Calculated properties

Compound  System  Theory  Remark  Transition-state energy relative to the separately adsorbed reactants [eV]
(chd)Ir* + O* -> Ir* + cyclo[CH(O)CHCH2CH2CHCH]* on iridium(100)  chd: 1,3-cyclohexadiene  rev-vdW-DF2  this method missed its lab check; the saddle is only one stage's, and another may be higher; DFT didn't follow the whole path  2.15
TaF5* + H* → TaF4* + HF* step on Al-terminated Al3Ta(110) bearing a H precoverage of 17.2 atoms per nm²  lateral cell area: 1.4 nm²  optB88-vdW//rev-vdW-DF2  the same calculation in rev-vdW-DF2 missed its lab check on clean surfaces' barriers; the surface itself rearranges; the barrier may be too high, as the path starts above the reactants' lowest state; the layer rearranges into a higher form than its reference, and a lower one may exist; the search may have missed a lower arrangement of the layer; may include a further rebuilding of the surface; only an estimate, as no saddle converged  4.22